First-principles data

| Crystal | Space group | Case | Functional | Remark | top zone-centre optical mode [cm⁻¹] |
|---|---|---|---|---|---|
| tetragonal MgAu2GeO4 | I-4 | - | r²SCAN | without LO-TO splitting | 768 |
| ThTlInF6 | P-6 | +3% biaxial strain in the (0001) plane, other dimensions held | PBEsol | without LO-TO splitting | 425 |
| monoclinic Cu2Al2SO3 | Cm | - | SevenNet-0 (machine-learned potential) | without LO-TO splitting | 584 |
| tetragonal SrAl2S4 | I422 | - | PBEsol+SOC | without LO-TO splitting | 506 |